First-principles data

Task: estimate the PBE+D4 result for As_{S} in In3GaSe3S [P3m1] (site fraction 1/4) (remark: doubtful: the moment doesn't fit the electron count, so bands are partly filled on this k-mesh).
Answer: net μ_spin per cell 0.551 μB and maximum local spin moment 0.122 μB

Q: What does r2SCAN meta-GGA give for the (001) surface plane of eta-AuSn4 [Ccce] (film thickness 13.1 Å) (remark: doubtful: it includes the strain energy of another functional's geometry)?
A: The surface energy σ is 0.49 J/m².

Q: What does r2SCAN meta-GGA give for the (100) surface of In3PAsSb [Imm2] (6.5 Å film)?
A: The mean NN distance is 2.635 Å, the slab thickness between the outermost nuclei is 5.187 Å and the separation of the closest pair of atoms is 2.562 Å.

Task: estimate the HSE06 hybrid DFT result for a 2D form of Pb3BrCl5.
Answer: ionization potential 7.96 eV

Task: estimate the PBE+D3(BJ) result for a sheet of Bi5SbSeTe8 [Cm] (1 layer).
Answer: ionization potential 5.25 eV

Task: estimate the rSCAN result for hexagonal NbSi2.
Answer: near-Fermi-level density of states (DOS, window half-width ≈ 0.2 eV) 0.364 states/eV per atom

Q: What does HSE06@PBE give for the (010) surface of HfSiO4 [Cmmm] (13.0 Å film)?
A: The EA is 5.06 eV.

Task: estimate the DFT (PBEsol) result for NbCo2SbS2 [Pmn21].
Answer: formation energy from the elements -0.33 eV per atom

Q: What does HSE06 hybrid DFT give for Pb4TeSe3 [C2/m]?
A: The calculated electronic band gap is 0.92 eV.

Q: What does DFT (PBEsol) give for the (0001) surface of α-Ga2O3 [R-3c] (6.7 Å film)?
A: The ionization potential is 7.23 eV.

Q: What does rSCAN give for the (11-20) surface of GaAlAsSb [R3m] (8.4 Å film)?
A: The EA is 4.12 eV.

Task: estimate the HSE06 hybrid DFT result for Bi2Se2IBr [Pmn21].
Answer: calculated electronic band gap 2.21 eV